First-principles data

LaPd5 in P6/mmm by PBEsol => electrical resistivity at 300 K 39 μΩ cm